Simulation summary

At the DFT (LDA) level, ZrSSe (#156) shows a calculated occupied-unoccupied gap of 0.186 eV.
At the DFT (r2SCAN) level, a gallium-on-germanium substitution in AgCuHgGeTe4 (#82) (on 1 of 4 sublattice sites) shows a calculated occupied-unoccupied gap of 0.000 eV.